Calculated properties

When polar orthorhombic (Pca21) HfO2 with In on 6.25% of the cation sites and Ta on 6.25% of the cation sites (stress-free, one quasi-random Hf28In2Ta2O64 cell, uniform polarization reversal through the tetragonal structure) is calculated with LDA (remark: the same calculation in r2SCAN+rVV10 missed its lab check; real films switch at far lower fields), the forward-switching intrinsic Ec, from the steepest gradient of the energy–polarization path is 17.7 MV/cm and the Ec,int from the path's maximum slope, backward direction is 18.0 MV/cm.
When hydroxylated anatase TiO2(001) with 4.7 singly coordinated OH per nm², after adsorbing 6.2 HCl per nm² (1.28 nm² supercell) is calculated with r2SCAN+rVV10, the ⟨q_Bader⟩, added Cl, CN_Ti = 1 is -0.67 e and the mean Cl-Ti bond length for added Cl bonded to 1 Ti is 2.493 Å.